formula, system, functional, q_Bader(Ga) for one atom 0.0 Å from the defect center [e], "avg. Bader charge (4 Ga sites, 2.4 Å from defect center) [e]", "avg. Bader charge (11 Sb sites, 4.3 Å from defect center) [e]"
GaSb (gallium(III) antimonide), "gallium on the antimony site, in the q = -2 charge state", DFT (r2SCAN), 0.02, 0.22, -0.33